At the r2SCAN+rVV10 level, an Au(110)/Pb3O4(100) stack (remark: this method failed a lab check: work of separation) shows a work of separation of 0.841 J/m².
According to r2SCAN+rVV10, Im-3m Mo(111) on P-3m1 Ge2Sb2Te5(0001) has a shortest distance across of 2.73 Å and an interface dipole of -0.105 eV.
According to r2SCAN+rVV10, a CaZrO3(010)/Ge(100) stack has a work of separation of 1.19 J/m², a shortest distance across of 1.86 Å and an interface dipole of -1.16 eV.
According to r2SCAN+rVV10 with HSE06 band edges, WSe2(0001) with a TaB2(10-11) overlayer (remark: this method failed a lab check: a barrier's change between two metals on one substrate) has an electron barrier of 0.465 eV and a hole barrier of 0.951 eV.